Within HSE06 ΔSCF on r2SCAN+rVV10 geometries, a surface Al atom (bonded to 4 O, and to Si of the adsorbate; 1.6 Å below the adsorbate-free surface's top heavy atom) beside reacted SiCl2 (turned into Cl2HOSi (with OH from the slab, on Al)) on a-Al₂O₃ functionalized with OH at 7.2 groups/nm² (0.90 nm⁻² coverage) (remark: its lab check passed, but had no case like this; one small patch, and a learned potential made the glass; the surface is metastable, as it has a lower form; other products may be lower) is found to have an Al 2p3/2 chemical shift referenced to the substrate's own Al 2p3/2 line of -0.22 eV.